According to LAK on r2SCAN geometries, a Ga atom (neighbours O at 1.82, 1.84, 1.85 and 1.89 Å; nearest metal Zn at 2.71 Å; 4.13 Å from the defect) at an O vacancy (charge +1; the missing O was bonded to 2 In, 1 Ga and 1 Zn; nearest metals Ga at 1.9 Å, Zn at 2.4 Å, In at 2.7 Å, In at 2.8 Å and Zn at 3.4 Å) in low-density amorphous structure of InGaZnO4 at 4.75 grams per cubic centimetre (remark: not checked against measurements; a learned potential made the glass; the isotropic part lacks core polarization; this form is never the stable one in HSE06) has a ⁶⁹Ga isotropic hyperfine coupling constant of 41.4 MHz, a ⁶⁹Ga principal hyperfine coupling (smallest in magnitude) of 38.6 MHz, a principal value of A(⁶⁹Ga) with the second-largest magnitude of 39.1 MHz and a largest-magnitude principal value of the ⁶⁹Ga hyperfine tensor of 46.4 MHz.